compound & space group & system & method & workfunction [eV] \\
\hline
Mg2YAu2 & I4/mmm & (100) surface, 4.0 Å film & DFT (r2SCAN) & 3.69 \\